Calculated properties

crystal & case & theory & remark & result \\
\hline
the aqueous cleavage of the Si-N bond of Si(NH2)(OH)2-N(SiH3)2 (a cluster model of silicon nitride) by water & 3 further explicit waters, in pure water, associative path & r²SCAN-D4/SMD//B3LYP-D4 & this method missed its lab check; in ωB97M-V/SMD it lies below a neighboring minimum, so is no barrier from that side & Gibbs energy ΔG of transition state 2 (transfer of hydrogen) relative to the infinitely separated reactants at 25 °C 38.5 kJ mol⁻¹; free energy of the third transition state (Si-N bond breaking with hydrogen transfer) with respect to the isolated reactants at 25 °C 37.3 kJ mol⁻¹ \\
the aqueous cleavage of the Si-Ge bond of SiH2(GeH3)-GeH3 (a cluster model of SiGe) by HCl & 3 further explicit waters, etchant at 1 mol/L, its parts already together, direct path with no adduct & PBE0-D3(BJ)/SMD//B3LYP-D4 & this method missed its lab check; in ωB97M-V/SMD it lies below a neighboring minimum, so is no barrier from that side & Gibbs energy ΔG of transition state 2 (transfer of hydrogen) relative to the infinitely separated reactants at 25 °C 112.5 kJ mol⁻¹ \\
the aqueous cleavage of the Ge-Si bond of Ge(SiH3)(OH)2-SiH3 (a cluster model of SiGe) by water (helped by NH3) & 3 further explicit waters, etchant at 1 mol/L, associative path & r²SCAN-D4/SMD//B3LYP-D4 & this method missed its lab check; the vibrations don't confirm a saddle & free energy of the second transition state (Ge–Si bond breaking) relative to the isolated reactants at 25 °C 100.9 kJ mol⁻¹ \\
aqueous cleavage of the Si-Si bond of SiH3-SiH3 (a cluster model of silicon) by HO2⁻ (keeping its O-O bond) & extra explicit waters: 3, etchant: 1 M, mechanism: associative & ωB97M-V/SMD//B3LYP-D4 & this method missed its lab check; no saddle was found, so a constrained structure stands in for it & Gibbs free energy ΔG at 25 °C of the second transition state, in which the Si–Si bond breaks, referenced to infinitely separated reactants 50.3 kJ mol⁻¹ \\
aqueous cleavage of the Si-P bond of SiH2(OH)-PH2 (a cluster model of phosphorus-doped silicon) by HF & extra explicit waters: 3, etchant: 1 M, mechanism: associative & r²SCAN-D4/SMD//B3LYP-D4 & this method missed its lab check; in ωB97M-V/SMD it lies below a neighboring minimum, so is no barrier from that side & free energy of the second transition state (Si–P bond breaking and hydrogen transfer) with respect to the isolated reactants at 25 °C 39.9 kJ mol⁻¹ \\
aqueous etch step in which HF breaks the Si-N bond of Si(NH2)2-NH in silicon nitride modeled as the ring cluster Si(NH2)2NH(SiH2NH)2 & extra explicit waters: 3, etchant: 1 M, mechanism: associative & ωB97M-V/SMD//B3LYP-D4 & this method missed its lab check; in ωB97M-V/SMD it lies below a neighboring minimum, so is no barrier from that side & Gibbs energy ΔG of transition state 2 (transfer of hydrogen) relative to the infinitely separated reactants at 25 °C 7.4 kJ mol⁻¹; G_rel of the 4th TS (Si–N bond-breaking step, 25 °C, separated reactants as reference) -8.5 kJ mol⁻¹ \\
aqueous cleavage of the Si-N bond of Si(OSi(OH)3)(OH)2-NHSiH3 (a cluster model of nitride with silica on it) by acid hydrolysis with H3O⁺ & extra explicit waters: 3, etchant: 1 M, mechanism: associative & ωB97M-V/C-PCM//B3LYP-D4 & this method missed its lab check; in ωB97M-V/SMD it lies below a neighboring minimum, so is no barrier from that side & Gibbs energy ΔG of transition state 2 (transfer of hydrogen) relative to the infinitely separated reactants at 25 °C 20.4 kJ mol⁻¹ \\
the aqueous cleavage of the Ge-O bond of GeF3-OGe(OH)3 (a cluster model of GeO2) by H2O2 (keeping its O-O bond) & 3 further explicit waters, etchant at 1 mol/L, associative path & PBE0-D3(BJ)/SMD//B3LYP-D4 & this method missed its lab check; in ωB97M-V/SMD it lies below a neighboring minimum, so is no barrier from that side & Gibbs energy ΔG of transition state 2 (transfer of hydrogen) relative to the infinitely separated reactants at 25 °C -9.9 kJ mol⁻¹; Gibbs free energy change at 25 °C from the separated reactants to transition state 4 (H-transfer step) -10.5 kJ mol⁻¹; ΔG(TS5) vs. separated reactants (H transfer, 25 °C) -12.3 kJ mol⁻¹ \\
reaction of Si(NH2)3-NHSiF3 (SiN cluster model) with liquid water to break the Si-N bond & model with 3 extra explicit waters, reacting associatively in pure water & ωB97M-V/C-PCM//B3LYP-D4 & this method missed its lab check; in ωB97M-V/SMD it lies below a neighboring minimum, so is no barrier from that side & Gibbs free energy change from the isolated reactants to the second transition state (involving 2 H transfers) at 25 °C 72.3 kJ mol⁻¹ \\
aqueous cleavage of the Si-O bond of Si(CH=CH2)(OH)2-OSiH3 (a cluster model of a low-k film or a silane's monolayer) by HF & extra explicit waters: 3, etchant: 1 M, mechanism: associative & r²SCAN-D4/SMD//B3LYP-D4 & this method missed its lab check; in ωB97M-V/SMD it lies below a neighboring minimum, so is no barrier from that side & Gibbs energy ΔG of transition state 2 (transfer of hydrogen) relative to the infinitely separated reactants at 25 °C 37.6 kJ mol⁻¹; Gibbs free energy of TS3 (Si-O bond cleavage) relative to the separated reactants at 25 °C 38.7 kJ mol⁻¹ \\
the aqueous cleavage of the Si-Si bond of SiH(SiH3)(OH)-SiH3 (a cluster model of silicon) by F⁻ & 3 further explicit waters, etchant at 1 mol/L, associative path & PBE0-D3(BJ)/SMD//B3LYP-D4 & this method missed its lab check; no saddle was found, so a constrained structure stands in for it & Gibbs free energy ΔG at 25 °C of the second transition state, in which the Si–Si bond breaks, referenced to infinitely separated reactants 62.7 kJ mol⁻¹ \\
the aqueous cleavage of the As-O bond of As(OH)2-OAs(OH)2 (a cluster model of the native oxide of a III-V compound of As) by water & 3 further explicit waters, in pure water, associative path & LC-ωPBE-D3(BJ)/SMD//B3LYP-D4 & this method missed its lab check; no saddle was found, so a constrained structure stands in for it; in ωB97M-V/SMD it lies below a neighboring minimum, so is no barrier from that side & free energy of the second transition state (As–O bond breaking) relative to the isolated reactants at 25 °C 85.6 kJ mol⁻¹ \\
aqueous cleavage of the Si-N bond of SiCl(OH)2-NHSiH3 (a cluster model of nitride with leftover Cl) by HF & extra explicit waters: 3, etchant: 1 M, mechanism: associative & r²SCAN-D4/SMD//B3LYP-D4 & this method missed its lab check; in ωB97M-V/SMD it lies below a neighboring minimum, so is no barrier from that side & Gibbs energy ΔG of transition state 2 (transfer of hydrogen) relative to the infinitely separated reactants at 25 °C 1.8 kJ mol⁻¹ \\
the aqueous cleavage of the Si-O bond of SiF2-O in the ring SiF2O(SiH2O) (a cluster model of strained SiO2) by water & 3 further explicit waters, in pure water, associative path & PBE0-D3(BJ)/SMD//B3LYP-D4 & this method missed its lab check; in ωB97M-V/SMD it lies below a neighboring minimum, so is no barrier from that side & Gibbs energy ΔG of transition state 2 (transfer of hydrogen) relative to the infinitely separated reactants at 25 °C -41.5 kJ mol⁻¹; free energy of the third transition state (Si-O bond breaking with hydrogen transfer) with respect to the isolated reactants at 25 °C -47.9 kJ mol⁻¹ \\
hydrolytic cleavage of the Ge–O bond in a Ge(OH)2F-OSiH3 cluster representing the oxide of SiGe in water & model with 3 extra explicit waters, reacting associatively in pure water & LC-ωPBE-D3(BJ)/SMD//B3LYP-D4 & this method missed its lab check; in ωB97M-V/SMD it lies below a neighboring minimum, so is no barrier from that side & Gibbs energy ΔG of transition state 2 (transfer of hydrogen) relative to the infinitely separated reactants at 25 °C 6.9 kJ mol⁻¹; free energy of the H-transfer transition state TS3 relative to the isolated reactants at 25 °C 14.4 kJ mol⁻¹ \\
silicon nitride wet-etch step in which water, aided by NH3, cleaves the Si-N bond of the model cluster Si(OH)3-NHSiH3 in aqueous solution & extra explicit waters: 3, etchant: 1 M, mechanism: associative & ωB97M-V/SMD//B3LYP-D4 & this method missed its lab check; in ωB97M-V/SMD it lies below a neighboring minimum, so is no barrier from that side & Gibbs energy ΔG of transition state 2 (transfer of hydrogen) relative to the infinitely separated reactants at 25 °C 52.5 kJ mol⁻¹; G_rel of the 4th TS (Si–N bond-breaking step, 25 °C, separated reactants as reference) 30.4 kJ mol⁻¹ \\
hydrolytic cleavage in water of the silicon–bromine bond on a halogen-etched silicon surface modeled as a SiH2(SiH3)–Br cluster & model with 3 extra explicit waters, reacting associatively in pure water & LC-ωPBE-D3(BJ)/SMD//B3LYP-D4 & this method missed its lab check; in ωB97M-V/SMD it lies below a neighboring minimum, so is no barrier from that side & free energy of the second transition state (Si–Br bond breaking and hydrogen transfer) with respect to the isolated reactants at 25 °C 8.0 kJ mol⁻¹ \\
B-O bond breaking by aqueous H3PO4 etchant in a BF2-OSi(OH)3 cluster model of BSG (borosilicate glass) & extra explicit waters: 3, etchant: 1 M, mechanism: associative & LC-ωPBE-D3(BJ)/SMD//B3LYP-D4 & this method missed its lab check; in ωB97M-V/SMD it lies below a neighboring minimum, so is no barrier from that side & Gibbs free energy change from the isolated reactants to the second transition state (involving 2 H transfers) at 25 °C -19.5 kJ mol⁻¹ \\
the aqueous cleavage of the Si-O bond of SiF3-OSiF3 (a cluster model of SiO2) by water & 3 further explicit waters, in pure water, associative path & r²SCAN-D4/SMD//B3LYP-D4 & this method missed its lab check; in ωB97M-V/SMD it lies below a neighboring minimum, so is no barrier from that side & Gibbs energy ΔG of transition state 2 (transfer of hydrogen) relative to the infinitely separated reactants at 25 °C -17.9 kJ mol⁻¹ \\
aqueous Mo–O cleavage reaction between NH2OH (reacting at its O site) and MoO2(OH)-OMoO2OH (a molecular model of MoO3) & 3 additional explicit water molecules, 1 M etchant, pathway in which the metal first binds the incoming group & ωB97M-V/C-PCM//B3LYP-D4 & this method missed its lab check; in ωB97M-V/SMD it lies below a neighboring minimum, so is no barrier from that side; includes the metal's uptake of water; the metal may hold too few waters; forms with a further bridge, which can be much lower, were left out & free energy of the second transition state (Mo–O bond breaking and hydrogen transfer) with respect to the isolated reactants at 25 °C 5.8 kJ mol⁻¹ \\
reaction of the OH⁻ ion with SiH(GeH3)F-H (a cluster model of SiGe) in water that breaks the Si-H bond & extra explicit waters: 3, etchant: 1 M, mechanism: associative & LC-ωPBE-D3(BJ)/SMD//B3LYP-D4 & this method missed its lab check; no saddle was found, so a constrained structure stands in for it & free energy of the second transition state (Si–H bond breaking) relative to the isolated reactants at 25 °C 37.5 kJ mol⁻¹ \\
the aqueous cleavage of the Mo-O bond of MoO2(OH)-OMoO2OH (a cluster model of MoO3) by H2O2 (keeping its O-O bond) & 3 further explicit waters, etchant at 1 mol/L, a path on which the metal first binds the new group & ωB97M-V/SMD//B3LYP-D4 & this method missed its lab check; in ωB97M-V/SMD it lies below a neighboring minimum, so is no barrier from that side; includes the metal's uptake of water; the metal may hold too few waters; forms with a further bridge, which can be much lower, were left out & Gibbs energy ΔG of transition state 2 (transfer of hydrogen) relative to the infinitely separated reactants at 25 °C 31.0 kJ mol⁻¹ \\
the aqueous cleavage of the Si-O bond of Si(OSiH3)(OH)2-OSiH3 (a cluster model of SiO2) by HF2⁻ with NH4⁺ & 3 further explicit waters, etchant at 1 mol/L, its parts already together, associative path & r²SCAN-D4/SMD//B3LYP-D4 & this method missed its lab check; in ωB97M-V/SMD it lies below a neighboring minimum, so is no barrier from that side & Gibbs energy ΔG of transition state 2 (transfer of hydrogen) relative to the infinitely separated reactants at 25 °C 31.4 kJ mol⁻¹; Gibbs free energy of TS3 (Si-O bond cleavage) relative to the separated reactants at 25 °C 31.6 kJ mol⁻¹ \\
aqueous cleavage of the Si-As bond of Si(OH)3-AsH2 (a cluster model of arsenic-doped silicon) by F⁻ & extra explicit waters: 3, etchant: 1 M, mechanism: associative & LC-ωPBE-D3(BJ)/SMD//B3LYP-D4 & this method missed its lab check; in ωB97M-V/SMD it lies below a neighboring minimum, so is no barrier from that side & free energy of the second transition state (Si–As bond breaking) relative to the isolated reactants at 25 °C 40.5 kJ mol⁻¹ \\